DFT results

compound; case; functional; remark; energy of the crystal that it was cut from relative to the bulk monoclinic (P21/c) phase [meV per cation]
5-cation-layer unsupported (011) slab of polar Pmn2_1 HfO2; indexed on a 3.4 × 5.1 × 3.8 Å cell, in-plane lattice relaxed, with areas as cut, bare, faces named by its polarization as cut; r2SCAN on r2SCAN+rVV10 geometries; not checked against measurements; 125.0